* vanadium on Mo's site beside a vacancy of S in free-standing monolayer 2H-MoS2: r2SCAN+rVV10 (remark: such values missed their lab check) (+/0) charge transition level above the VBM -0.20 eV, (+/0) charge transition level below the CBM 1.96 eV, ε(+1/0) − E_vac -6.36 eV, (0/−) charge transition level above the VBM 0.81 eV, (0/−) charge transition level below the CBM 0.96 eV, ε(0/-1) − E_vac -5.35 eV